Computed values

HfZrMo2N4 (space group Cm) by GGA-PBE (remark: doubtful: it includes the strain energy of another functional's geometry) => ΔE_f -1.04 eV atom⁻¹
MoCoSi (space group F-43m), -3% biaxial strain in the (001) plane by GGA-PBEsol => net magnetization 0.16 Bohr magnetons per atom
MnSi (space group No. 216) by GGA-PBEsol => density of states N(E) averaged over approximately E_F ± 0.2 eV 0.632 states/eV per atom, average electron speed at the Fermi level 4.561 10⁵ m/s, electron spin polarization in an energy window around E_F -16.96 %, largest single-site spin moment (m_max) 2.513 μ_B, ΔE relative to P213 1391 meV/atom [lab value: MnSi (cubic B20, P213): ordered moment 0.4 μB (for Mn, helimagnetic ordered state)]
D022 TiAl3 (space group I4/mmm) by MACE-MPA-0 (machine-learned potential) => ΔE_f -0.41 eV atom⁻¹ [lab value: formation enthalpy -145.2 kJ/mol, or -0.37622 eV/atom (from fcc Al and alpha-Ti)]